Simulation summary

Within r2SCAN meta-GGA, orthorhombic NiPtSi$_{4}$ (P2$_{1}$2$_{1}$2) (on the lattice of NiPtGe4) is found to have an average nearest-neighbor distance of 2.412 Å and a Si-site bond length averaged over the 5 nearest neighbours of 2.517 Å.